First-principles data

* V_O + S near the interface of a-SiO2 on a-InGaZnO4 (model 2), at a depth of 2.3 Å in amorphous InGaZnO4 from interface 1: hybrid DFT (HSE06) (remark: one site in one model; one charge is only metastable; the glass itself may hold the carrier; includes a wider rearrangement of the stack; this method missed its lab check) transition level above valence band of amorphous InGaZnO4 (+2/+1) 2.67 eV
* an O vacancy with added N near the interface of amorphous Al2O3 on amorphous InGaZnO4, 1.5 Å into the amorphous InGaZnO4 from interface 1: hybrid DFT (HSE06) (remark: one site in one model; the glass itself may hold the carrier; this method missed its lab check) transition level above valence band of amorphous InGaZnO4 (+2/+1) 1.88 eV
* an O vacancy near the interface of amorphous HfO2 on amorphous InGaZnO4, 2.4 Å into the amorphous InGaZnO4 from interface 1, at a site bonded to 1 Ga + 2 In + 1 Zn: TASK (remark: one site in one model; the glass itself may hold the carrier; includes a wider rearrangement of the stack; not converged with the cell's size; a lower structure may be missing; the same calculation in HSE06 missed its lab check) transition level above valence band of amorphous InGaZnO4 (+2/0) 2.11 eV